Within DFT (r2SCAN), Y2S2Se in Immm is found to have a longest S bond length in the first coordination shell of 2.727 Å.
alpha-germanium monosulfide (under uniaxial strain of +1.6% in the [001] direction) was studied in r²SCAN+rVV10, where its longest S bond length in the first coordination shell equals 2.442 Å and its avg. transverse strain ε_T equals -0.305 %.